Q: What does r2SCAN+rVV10 give for the reaction BCl3(g) → BCl2* + Cl* (dissociative adsorption; BCl2 goes to the Si rest atom and Cl to the Si adatom) at an adatom and the nearest rest atom (bare Si and bare Si) on clean Si(111)-2×2 with adatoms (simulation box cross-sectional area: 1.54 nm2)?
A: The B-Si distance at the transition state (a bond that the reaction forms) is 2.06 Å, the Cl-Si distance at the transition state (a bond that the reaction forms) is 2.48 Å and the B-Cl distance at the transition state (a bond that the reaction breaks) is 2.10 Å.